| Compound | System | Theory | Remark | κl,avg (600 K, BTE, r2SCAN+U, mass of one element modified) [W/m·K] | κL along the highest-κL direction with one element's mass modified (BTE, r²SCAN+U, 600 K) [W/m·K] | Lattice thermal conductivity along the least conductive direction at 600 K (BTE, r2SCAN+U, atomic mass of one element modified) [W/m·K] | Lattice thermal conductivity anisotropy ratio κ_max/κ_min at 600 K (BTE, r2SCAN+U, one element's mass changed) | Average isotopically pure lattice thermal conductivity at 600 K (BTE, r2SCAN+U, atomic mass of one element modified) [W/m·K] | κL along a at 600 K (r2SCAN+U BTE, one element's mass changed) [W/m·K] |
|---|---|---|---|---|---|---|---|---|---|
| spinel Ni₂GeO₄ | temperature: 600, mass of: Ge, mass: 180.9 | Boltzmann equation in r2SCAN+U, with Ge's mass set to 180.9 | without scattering by spins | 14.54 | 14.54 | 14.54 | 1.00 | 14.94 | 14.54 |